Simulation summary

With rev-vdW-DF2, we obtain for an adlayer of CH3 on Al/Sc-terminated Al3Sc(111) (1.16 nm² cell) a work function (6.9 per nm²) of 3.52 eV, a mean Bader charge per adsorbate (6.9 per nm²) of -0.75 e, a work function (8.6 per nm²) of 3.47 eV, a mean Bader charge per adsorbate (8.6 per nm²) of -0.74 e, a work function (10.3 per nm²) of 3.41 eV and a mean Bader charge per adsorbate (10.3 per nm²) of -0.73 e.
Calculations on surface-bound NH2 on the Ni-terminated (100) plane of delta-phase Ni2Si (unit-cell axes b < a < c) (supercell area of 1.05 nm²) with rev-vdW-DF2 (remark: the surface itself rearranges) yield a work function (11.5 per nm²) of 2.58 eV, a mean Bader charge per adsorbate (11.5 per nm²) of -0.66 e, a work function (14.3 per nm²) of 3.03 eV and a mean Bader charge per adsorbate (14.3 per nm²) of -0.65 e.
Calculations on a free-standing 1.51 nm thick (0001) film of Os (P63/mmc) (7 atomic layers) with DFT (r2SCAN) (remark: this method missed its lab check on elements' work functions) yield a work function of 5.38 eV.
With rev-vdW-DF2//r2SCAN+rVV10, we obtain for S-covered NiAl(110) at a coverage of 13.0 S atoms/nm², starting from the clean surface (0.92 nm² supercell) (remark: a rebuilt layer, which a real surface needn't reach; r2SCAN+rVV10 missed its lab check on level shifts) a work function of 5.44 eV and a change in work function from the unmodified surface of 0.55 eV.
Calculations on an adlayer of atomic N on Mo/N-terminated β-Mo2N(001) (supercell area of 1.08 nm²) with rev-vdW-DF2 (remark: the surface itself rearranges; a forced packing, past saturation) yield a work function (17.6 per nm²) of 7.99 eV and a mean Bader charge per adsorbate (17.6 per nm²) of -0.85 e.
With r2SCAN+rVV10, we obtain for a full inhibitor layer of 3-hexyne (bound by hexyne → C6H9* + ½ H2) on pristine TiN(100) (in-plane cell area 1.78 nm², areal density of 2.8 molecules/nm²) (remark: its electronic state is in doubt) a work function of 3.19 eV.
With rev-vdW-DF2, we obtain for an adlayer of acac on Rh(111) (1.57 nm² cell, acac: acetylacetonate) (remark: lies above a mixture of thinner and denser layers in rev-vdW-DF2) a work function (3.8 per nm²) of 3.00 eV and a mean Bader charge per adsorbate (3.8 per nm²) of -0.52 e.
Calculations on an adlayer of Me-amd on Ru(10-15) (1.35 nm² cell, Me-amd: N,N'-dimethylacetamidinate) with rev-vdW-DF2 (remark: at best metastable in rev-vdW-DF2; a forced packing, past saturation) yield a work function (5.9 per nm²) of 3.18 eV and a mean Bader charge per adsorbate (5.9 per nm²) of -0.41 e.
Calculations on an adlayer of CH3C on Si-terminated tetragonal WSi2(112) (1.24 nm² cell) with rev-vdW-DF2 yield a work function (0.8 per nm²) of 4.43 eV, a mean Bader charge per adsorbate (0.8 per nm²) of -1.61 e, a work function (3.2 per nm²) of 4.06 eV, a mean Bader charge per adsorbate (3.2 per nm²) of -1.65 e, a work function (4.8 per nm²) of 3.96 eV and a mean Bader charge per adsorbate (4.8 per nm²) of -1.67 e.
Calculations on a self-supporting film (orientation (112), thickness 0.44 nm) of NbP (I41md) (asymmetric slab of 4 atomic layers, Nb-terminated top surface) with DFT (r2SCAN) (remark: this method missed its lab check on elements' work functions; counted from a Fermi level inside its gap) yield a work function (mean of the top and bottom faces) of 4.55 eV.
With rev-vdW-DF2, we obtain for an adlayer of dmap on Si-terminated NiSi2(111) (1.15 nm² cell, dmap: 1-dimethylamino-2-propoxide) (remark: the surface itself rearranges; a forced packing, past saturation) a work function (6.1 per nm²) of 2.96 eV and a mean Bader charge per adsorbate (6.1 per nm²) of -0.83 e.
Calculations on a free-standing 1.9 nm thick (110) film of RuAl (Pm-3m) (9 atomic layers, with 7.9 H atoms/nm² adsorbed in an ordered layer on the top face) with DFT (r2SCAN) (remark: this method missed its lab check on elements' work functions) yield a work function (mean of the top and bottom faces) of 4.86 eV.